Simulation summary

RPBE ΔSCF on r2SCAN+rVV10 geometries run on H-covered Ru(0001) (θ = 1 ML, fcc sites), surface Ru atom (bonded to 2 H and 9 Ru, and to N of the adsorbate; 0.1 Å above the adsorbate-free surface's top heavy atom; one of 3 alike) beside reacted atomic N (turned into NH (with H from the slab, on Ru)), θ = 0.99 nm⁻² (remark: other products may be lower) finished: ruthenium 3d5/2 electron binding energy below the Fermi level after calibration against a single experimental peak = 280.06 eV, Ru 3d5/2 chemical shift referenced to the substrate's own Ru 3d5/2 line = 0.06 eV